Calculated properties

With optB88-vdW, we obtain for Ag2AlBS4 (I-4) (-1.5% biaxial strain in the (001) plane) a V/N of 19.1 Å³/atom.

With DFT (r2SCAN), we obtain for tetragonal Lu<sub>3</sub>RhNi<sub>2</sub> (P4/mmm, tetragonal) a V/N of 17.9 Å³/atom.